Calculated properties

An oxygen dopant on a nitrogen site (O_N) (next to 1 In and 3 Sc) in ScInN2 (Pmn21, orthorhombic) (on 1 of 16 sublattice sites) was studied in DFT (LDA) (remark: doubtful: it includes the strain energy of another functional's geometry), where its substitution energy E_sub equals -2.5 eV.
Within DFT (PBEsol), a tantalum dopant on a molybdenum site (Ta_Mo) (site 3 of 5) in WMo7N8 (Pmm2, orthorhombic) (on 1 of 14 sublattice sites) is found to have a substitution energy E_sub of -1.2 eV.
A tungsten dopant on a hafnium site (W_Hf) in HfTa2C3 (P-3m1, trigonal) (on 1 of 4 sublattice sites) was studied in optB88-vdW (remark: doubtful: it includes the strain energy of another functional's geometry), where its substitution energy E_sub equals 2.7 eV.
Within SevenNet-0 (machine-learned potential), a gallium dopant on a cadmium site (Ga_Cd) in Pb2CdS2Se (P3m1, trigonal) (on 1 of 4 sublattice sites) is found to have a substitution energy E_sub of 0.3 eV.
Within MACE-MPA-0 (machine-learned potential), a lithium dopant on a magnesium site (Li_Mg) in akimotoite (magnesium metasilicate) (R-3, rhombohedral) (on 1 of 8 sublattice sites) is found to have a substitution energy E_sub of 1.5 eV.
A copper dopant on a cobalt site (Cu_Co) in fluorite-type cobalt disilicide (on 1 of 8 sublattice sites) was studied in DFT (r2SCAN), where its substitution energy E_sub equals 1.2 eV.
Bi substituting for Ti (site 1 of 3) in NbTi3O8 (Pmm2) (1 in 6) was studied in rev-vdW-DF2 (remark: doubtful: it includes the strain energy of another functional's geometry), where its substitution energy E_sub equals 4.9 eV.
N substituting for O (3-fold site) in Zr3TiO8 (Fmm2) (1 in 16) was studied in DFT (PBE) (remark: doubtful: it relaxed to a cell whose proportions differ from the given one's by over 8%), where its substitution energy E_sub equals 5.0 eV.
An iron dopant on a manganese site (Fe_Mn) in rutile manganese difluoride (P42/mnm, tetragonal) (on 1 of 8 sublattice sites) was studied in DFT (PBE) (remark: doubtful: it includes the strain energy of another functional's geometry), where its substitution energy E_sub equals 1.5 eV.
Within DFT (r2SCAN), a zinc dopant on a gallium site (Zn_Ga) in Ag3Ga (Pm-3m, cubic) (on 1 of 8 sublattice sites) is found to have a substitution energy E_sub of -0.2 eV.
Within DFT (r2SCAN), an antimony dopant on a selenium site (Sb_Se) (next to 3 W) in WTaSe2Te2 (P3m1, trigonal) (on 1 of 8 sublattice sites) (remark: doubtful: it includes the strain energy of another functional's geometry) is found to have a substitution energy E_sub of 1.9 eV.
Cu substituting for Pd in PdSe2 (Pa-3) (1 in 8) was studied in DFT (PBE) (remark: doubtful: it includes the strain energy of another functional's geometry), where its substitution energy E_sub equals 0.4 eV.
Within PET-OMat-S (machine-learned potential), an arsenic dopant on a silicon site (As_Si) (next to 2 Si and 2 Sn) in SnSi3 (P-4m2, tetragonal) (on 1 of 24 sublattice sites) is found to have a substitution energy E_sub of 0.0 eV.
Within DFT (PBEsol), a hafnium dopant on a niobium site (Hf_Nb) in niobium monoarsenide (I41md, tetragonal) (on 1 of 18 sublattice sites) is found to have a substitution energy E_sub of -0.4 eV.
Within DFT (r2SCAN), an antimony dopant on a phosphorus site (Sb_P) in lithium hexafluorophosphate (R-3, rhombohedral) (on 1 of 4 sublattice sites) (remark: doubtful: two programs disagree under PBEsol) is found to have a substitution energy E_sub of 1.7 eV.
A phosphorus dopant on an oxygen site (P_O) (site 1 of 8) in silicon dioxide (P1, triclinic) (on 1 of 16 sublattice sites) was studied in SevenNet-0 (machine-learned potential), where its substitution energy E_sub equals 5.4 eV.